DFT results

r²SCAN+rVV10 run on MnCa5P4 (#8) (remark: not the ground state; doubtful) finished: reciprocal of the direction-averaged inverse hole effective mass = 0.496 m0
GGA-PBEsol run on Cs2N3Br (#127) (remark: doubtful) finished: reciprocal of the direction-averaged inverse hole effective mass = 3.093 m0
HSE run on SnZn3S4 (P-43m) finished: reciprocal of the direction-averaged inverse hole effective mass = 0.813 m0, max. Γ phonon freq. (computed cell) = 293.2 cm-1
r²SCAN+rVV10 run on Ga2In4Te3Se3 (#8) finished: reciprocal of the direction-averaged inverse hole effective mass = 0.218 m0
WC run on Y2SSe2 (#71) finished: reciprocal of the direction-averaged inverse hole effective mass = 0.395 m0
r²SCAN run on SnGeS3 (#14) finished: reciprocal of the direction-averaged inverse hole effective mass = 0.700 m0
SCAN+rVV10 run on H2Al2TeSeO10 (#5) (remark: doubtful) finished: reciprocal of the direction-averaged inverse hole effective mass = 3.275 m0
DFT-LDA run on CrCu2S4 (#111) (remark: doubtful: the gap is so narrow that the bands may be inverted) finished: reciprocal of the direction-averaged inverse hole effective mass = 0.774 m0
HSE run on Ca2Al2SiGeO8F2 (C2) finished: reciprocal of the direction-averaged inverse hole effective mass = 2.455 m0, Hill shear modulus = 74.95 GPa, Young's modulus E in the Hill approximation = 188.3 GPa, formation energy referenced to the C2/c phases of CaAlSiO4F and CaAlGeO4F = 3.668 meV/atom, Voigt-Reuss-Hill Poisson ratio ν_VRH = 0.256, polycrystalline P-wave velocity = 7.824 km/s
GGA-PBEsol run on KLi2LuSb2 (P-3m1) finished: reciprocal of the direction-averaged inverse hole effective mass = 0.358 m0, Hill shear modulus = 21.47 GPa, Young's modulus E in the Hill approximation = 51.25 GPa, single-crystal elastic constant C11 = 75.17 GPa, single-crystal elastic constant C12 = 8.32 GPa
r²SCAN+D3(BJ) run on rhodium tribromide (RhBr3) (#12), free-standing 2D crystal, 1-layer slab finished: reciprocal of the direction-averaged inverse hole effective mass = 2.255 m0
r²SCAN run on In4Ag4Te3Se5 (#1) finished: reciprocal of the direction-averaged inverse hole effective mass = 0.192 m0, formation energy referenced to the Pna21 phases of AgInSe2 and AgInTe2 = 9.583 meV/atom
rVV10 run on InScS3 (#11) finished: reciprocal of the direction-averaged inverse hole effective mass = 0.604 m0
r²SCAN+rVV10 run on BiGaNi2Hf2 (#122) finished: reciprocal of the direction-averaged inverse hole effective mass = 0.495 m0
rev-vdW-DF2 run on ReSeTe (#2), free-standing 2D crystal, 2L finished: reciprocal of the direction-averaged inverse hole effective mass = 0.869 m0
GGA-PBEsol run on CsPSSe2 (#71) (remark: doubtful) finished: reciprocal of the direction-averaged inverse hole effective mass = 0.775 m0
rVV10 run on Sn3ZrS7Se (#6) (remark: doubtful) finished: reciprocal of the direction-averaged inverse hole effective mass = 0.500 m0
MS-PBEl run on MgFr2S2 (#72) finished: reciprocal of the direction-averaged inverse hole effective mass = 1.713 m0
r²SCAN run on CaRa2SeO6 (#225) (remark: doubtful) finished: reciprocal of the direction-averaged inverse hole effective mass = 2.278 m0
PBEsol+D3 run on MgSrBaS2I2 (#107) finished: reciprocal of the direction-averaged inverse hole effective mass = 0.780 m0, Hill shear modulus = 22.22 GPa, Young's modulus E in the Hill approximation = 57.06 GPa, max. Γ phonon freq. (computed cell) = 414.4 cm-1, Voigt-Reuss-Hill Poisson ratio ν_VRH = 0.284, polycrystalline P-wave velocity = 3.983 km/s
BLYP run on Ag2LiCsBr4 (#23) finished: reciprocal of the direction-averaged inverse hole effective mass = 0.907 m0
r²SCAN run on Cd2Cu4Si2Te5S3 (#1) (remark: doubtful) finished: reciprocal of the direction-averaged inverse hole effective mass = 0.370 m0
r²SCAN+D3(BJ) run on ordered PtS1.5Se0.5 (#12), free-standing 2D crystal, 1-layer slab (remark: doubtful) finished: reciprocal of the direction-averaged inverse hole effective mass = 0.718 m0
WC run on In2Sc3Y3N8 (#10) finished: reciprocal of the direction-averaged inverse hole effective mass = 0.405 m0
r²SCAN run on Zn3Cd3SeSTe4 (Cm) finished: reciprocal of the direction-averaged inverse hole effective mass = 0.241 m0
r²SCAN run on SrBaSO (#119) (remark: doubtful) finished: reciprocal of the direction-averaged inverse hole effective mass = 0.758 m0
rVV10 run on Bi2ZnF12 (#2) (remark: doubtful) finished: reciprocal of the direction-averaged inverse hole effective mass = 7.773 m0
PBEsol+D3(BJ) run on ordered Sn2.5Si0.5N4 (#6) (remark: doubtful) finished: reciprocal of the direction-averaged inverse hole effective mass = 1.876 m0
r²SCAN run on ordered W0.5Mo0.5Te2 (#35), free-standing 2D crystal, 2L finished: reciprocal of the direction-averaged inverse hole effective mass = 0.493 m0
r²SCAN run on GaTl2Cs3O6 (#12) (remark: doubtful) finished: reciprocal of the direction-averaged inverse hole effective mass = 1.805 m0
GGA-PBEsol run on SnAl4SiTe2 (#82) finished: reciprocal of the direction-averaged inverse hole effective mass = 0.210 m0, Hill shear modulus = 25.90 GPa, Young's modulus E in the Hill approximation = 66.38 GPa, max. Γ phonon freq. (computed cell) = 425.1 cm-1, formation energy referenced to the I-42d phases of Al2SiTe and Al2SnTe = 6.965 meV/atom, Voigt-Reuss-Hill Poisson ratio ν_VRH = 0.281
MVS run on ZnMgLi2Na2Te4 (#8) finished: reciprocal of the direction-averaged inverse hole effective mass = 0.683 m0